Calculated properties

tetragonal Ba2CoF6 (I4/mmm) by r2SCAN+U → volume 15.1 Å^3/atom